Calculated properties

When LaCu₂ (P6/mmm) is calculated with r2SCAN + Boltzmann transport (remark: this method missed its lab check), the λ_a at 295 K, electron mean free path from (ρλ)_a/ρ_ph,a is 6.05 nm, the electron mean free path λ along c at 295 K, from the ρλ product and the phonon-limited resistivity is 5.65 nm, the a-axis electron mean free path at 295 K (current-weighted average) is 6.37 nm and the electron mean free path along [001], weighted by contribution to the current, at 295 K is 6.28 nm.

When L12 ZrRh₃ is calculated with r2SCAN + Boltzmann transport (remark: this method missed its lab check), the electron mean free path λ at 295 K, from the ρλ product and the phonon-limited resistivity is 6.26 nm and the current-weighted electron MFP at 295 K is 7.41 nm.